{"compound": "Co1 Cu1 Mg6 O8", "space_group": "P4/mmm", "method": "r2SCAN+U", "interband ε2 (0.5 eV)": 2.3, "interband ε2 (0.75 eV)": 1.5, "interband ε2 (1 eV)": 0.74, "interband ε2 (1.25 eV)": 0.53, "interband ε2 (1.5 eV)": 1.0, "interband ε2 (2 eV)": 1.2}
{"compound": "Cu1 Lu3 O6", "space_group": "P-1", "method": "r2SCAN", "gap slope with pressure [meV/GPa]": 5.3, "theoretical gap slope with log volume [eV]": -0.87, "theoretical least direct gap slope with log volume [eV]": -0.08, "hydrostatic bulk modulus [GPa]": 165}
{"compound": "Cl9 K2 O2 Pr4", "space_group": "P2₁/m", "method": "r2SCAN+rVV10", "effective density of valence states at 300 K [per cm³]": 1.5e+20, "distance to the next valence band of its spin [eV]": 0.00}
{"compound": "Ga2 Ir3 Sr1", "space_group": "P6/mmm", "method": "r2SCAN", "nearest neighbours (Ir–Ga) [Å]": 2.53, "nearest neighbours (Sr–Ga) [Å]": 3.25}